We ran DFT (r2SCAN) on Zr3CBi (space group Cmcm) and found that its imaginary part of the interband dielectric function at 3 eV is 12 and its imaginary part of the interband dielectric function at 5 eV is 11.
We ran DFT (r2SCAN) on Sc2InSn2 (space group P4/mbm) and found that its imaginary part of the interband dielectric function at 3 eV is 16 and its imaginary part of the interband dielectric function at 5 eV is 8.7.
We ran DFT (r2SCAN) on tetragonal Ba2In5Ge3 (space group P-4m2) and found that its imaginary part of the interband dielectric function at 3 eV is 15 and its imaginary part of the interband dielectric function at 5 eV is 4.9.
When monoclinic Ca2Rh2Zn3 (space group C2/m) is calculated with DFT (r2SCAN), the imaginary part of the interband dielectric function at 3 eV is 8.0 and the imaginary part of the interband dielectric function at 5 eV is 4.0.
When orthorhombic ZrTa2Sn (space group Cmcm) is calculated with DFT (r2SCAN), the imaginary part of the interband dielectric function at 3 eV is 16 and the imaginary part of the interband dielectric function at 5 eV is 12.
We ran DFT (r2SCAN) on ScZrPd2 (space group P4/mmm) and found that its imaginary part of the interband dielectric function at 0.5 eV is 63, its imaginary part of the interband dielectric function at 0.75 eV is 25, its imaginary part of the interband dielectric function at 1 eV is 15, its imaginary part of the interband dielectric function at 1.25 eV is 17, its imaginary part of the interband dielectric function at 1.5 eV is 13 and its imaginary part of the interband dielectric function at 2 eV is 5.9.
When orthorhombic BaCuSn2S4 (space group Cmcm) is calculated with DFT (r2SCAN), the imaginary part of the interband dielectric function at 0.5 eV is 7.8, the imaginary part of the interband dielectric function at 0.75 eV is 8.4, the imaginary part of the interband dielectric function at 1 eV is 5.0, the imaginary part of the interband dielectric function at 1.25 eV is 5.0, the imaginary part of the interband dielectric function at 1.5 eV is 3.4 and the imaginary part of the interband dielectric function at 2 eV is 2.8.
We ran DFT (r2SCAN) on Ag5BiS5 (space group C2/m) and found that its imaginary part of the interband dielectric function at 3 eV is 8.5 and its imaginary part of the interband dielectric function at 5 eV is 7.6.
We ran DFT (r2SCAN) on orthorhombic YScCu (space group Pnma) and found that its imaginary part of the interband dielectric function at 0.5 eV is 49, its imaginary part of the interband dielectric function at 0.75 eV is 35, its imaginary part of the interband dielectric function at 1 eV is 31, its imaginary part of the interband dielectric function at 1.25 eV is 28, its imaginary part of the interband dielectric function at 1.5 eV is 27 and its imaginary part of the interband dielectric function at 2 eV is 16.
We ran DFT (r2SCAN) on hexagonal Sc3Pd2Ga3 (space group P-62m) and found that its imaginary part of the interband dielectric function at 3 eV is 13 and its imaginary part of the interband dielectric function at 5 eV is 7.6.
We ran DFT (r2SCAN) on WMo3 (space group P4/mmm) and found that its imaginary part of the interband dielectric function at 0.5 eV is 41, its imaginary part of the interband dielectric function at 0.75 eV is 26, its imaginary part of the interband dielectric function at 1 eV is 23, its imaginary part of the interband dielectric function at 1.25 eV is 19, its imaginary part of the interband dielectric function at 1.5 eV is 22 and its imaginary part of the interband dielectric function at 2 eV is 28.
When hexagonal Lu5NiPb3 (space group P6_3/mcm) is calculated with DFT (r2SCAN), the imaginary part of the interband dielectric function at 0.5 eV is 57, the imaginary part of the interband dielectric function at 0.75 eV is 41, the imaginary part of the interband dielectric function at 1 eV is 26, the imaginary part of the interband dielectric function at 1.25 eV is 22, the imaginary part of the interband dielectric function at 1.5 eV is 20 and the imaginary part of the interband dielectric function at 2 eV is 19.